Computed values

TiZrPbCaO6 (Pm, no. 6) | r²SCAN (remark: doubtful: it includes the strain energy of another functional's geometry) | mixing energy relative to CaPbTi2O6 and CaPbZr2O6 in the Pmm2 structure 7.651 meV/atom